DFT results

Within r2SCAN meta-GGA, IrCu<sub>3</sub>Al<sub>3</sub> (R3m) is found to have a ρ of 8.199 g cm⁻³, a mean nearest-neighbour distance of 2.571 Å, a length of lattice vector a of 2.765 Å, a c-axis length of 42.57 Å and a ⟨d⟩ from the Ir site to its 12 NNs of 2.681 Å.